Computed values

1. defective α-AlF3(01-12) surface with one AlF3 added as an ad-unit, reaction Al(N2H4)2* + 3 F* → AlF3(N2H4)2(g) at the added Al atom (originally bonded to 5 F), in-plane supercell area: 1.92 nm2: rev-vdW-DF2//r2SCAN+rVV10 (remark: not checked against measurements; a state may be metastable) desorption energy of the etch product 4.05 eV